With DFT-r2SCAN, we obtain for Zn2Au2Pt (space group I4/mmm) (nonmagnetic calculation) an energy of formation of -0.36 eV/atom. With DFT-r2SCAN, we obtain for BaSi2O2N2 (space group Cmc2_1) an energy of formation of -2.29 eV/atom. Calculations on Mn5Ni3K4O18 (space group P1) with r²SCAN+U yield an energy of formation of -1.58 eV/atom. With DFT-PBE, we obtain for Cr2FeNaO8 (space group C2/m) an energy of formation of -1.72 eV/atom. When GaPO4 (trigonal, P3121) is measured, the formation enthalpy is -1413 kJ/mol. With r²SCAN0, we obtain for GaPO4 (space group C2221) an energy of formation of -2.39 eV/atom. Calculations on Sr2C2S (space group Cmme) with DFT-r2SCAN yield an energy of formation of -1.04 eV/atom. With LAK, we obtain for AlSiP (space group Pnma) an energy of formation of -0.39 eV/atom. Calculations on SnMn3 (space group Cmcm) with DFT-r2SCAN yield an energy of formation of -0.04 eV/atom. With DFT-r2SCAN, we obtain for Li2Rb2SiO4 (space group P-1) an energy of formation of -2.39 eV/atom. With r²SCAN+U, we obtain for Fe2O5P (space group I4_1md) an energy of formation of -2.08 eV/atom. Calculations on beryllium arsenide (space group Ia-3) with r²SCAN+rVV10 yield an energy of formation of -0.14 eV/atom. With HSEsol, we obtain for ordered Ba0.5Sr0.5Ag2Se2 (space group P4/mmm) an energy of formation of -0.99 eV/atom. Calculations on calcium thiogallate (space group I-4) with vdW-DF3-opt2 yield an energy of formation of -1.14 eV/atom. With DFT-PBE, we obtain for Be5Ca4B2N8 (space group Cmm2) (nonmagnetic calculation) an energy of formation of -1.06 eV/atom. In experiments on Cr2O3(H2O) (phase not stated), the formation enthalpy is -360 kcal/mol (298 K). Calculations on CrO(OH) (space group P212121) with r²SCAN+U+rVV10 yield an energy of formation of -1.93 eV/atom. Calculations on ZnNi2Co2O5 (space group Immm) with r²SCAN+U yield an energy of formation of -1.30 eV/atom. With r²SCAN+D4, we obtain for Si3Br2Cl5 (space group P-1) an energy of formation of -0.96 eV/atom. With r²SCAN+D4, we obtain for ScAsO3 (space group R3m) an energy of formation of -2.57 eV/atom. With DFT-r2SCAN, we obtain for Ni2NpGe2 (space group I4/mmm) an energy of formation of -0.58 eV/atom. Calculations on YScN2 (space group R-3m) with DFT-PBE yield an energy of formation of -1.75 eV/atom. With r²SCAN+rVV10, we obtain for AuSBr7 (space group Cm) an energy of formation of -0.07 eV/atom. With r²SCANh, we obtain for RbInH2 (space group Cmcm) an energy of formation of -0.25 eV/atom. With DFT-r2SCAN, we obtain for MgS2 (space group I4/mcm) an energy of formation of -0.91 eV/atom. Calculations on TiMo2Mn4Al (space group R-3m) with DFT-r2SCAN yield an energy of formation of -0.04 eV/atom.